Calculated properties

polar orthorhombic HfO2 [Pca2_1, orthorhombic], V_O-Si_Hf pair, charge +1, spin 1/2, on the O site with 4 Hf at a mean 2.18 Å, about C1 symmetry, nucleus: Hf with 6 O at 2.03 to 2.23 Å, 3.48 Å from the atom with the most spin by r2SCAN on HSE06 geometries (remark: hardly checked against measurements for such a metal; the electron may be partly the host's own; the orbital term is left out, and may be large; the isotropic part lacks core polarization) -> isotropic ¹⁷⁷Hf hyperfine coupling a 104 MHz, axial ¹⁷⁷Hf hyperfine coupling b (A∥ = a + 2b) 10.9 MHz
HfZrO4 [Pc], La on Zr's site, polar orthorhombic phase, Hf and Zr in alternate (001) planes, charge +1, spin 1, about C1 symmetry, nucleus: Hf with 7 O at 2.02 to 2.27 Å, 8.31 Å from the atom with the most spin by DD-PBE0 on HSE06 geometries (remark: a lower, rearranged state exists; the defect's images may have set the spin's place; the isotropic part lacks core polarization) -> isotropic ¹⁷⁷Hf hyperfine coupling a 7.68 MHz, axial ¹⁷⁷Hf hyperfine coupling b (A∥ = a + 2b) 2.54 MHz
HfSiO4 [I4_1/amd, tetragonal], Sn_Hf, charge -1, spin 1/2, about D2d symmetry, nucleus: Hf with 8 O at 2.08 to 2.27 Å, 6.59 Å from the atom with the most spin, mean of 4 alike by DD-PBE0 on HSE06 geometries (remark: this charge is never the stable one; the isotropic part lacks core polarization) -> isotropic ¹⁷⁷Hf hyperfine coupling a 2.84 MHz, axial ¹⁷⁷Hf hyperfine coupling b (A∥ = a + 2b) 0.16 MHz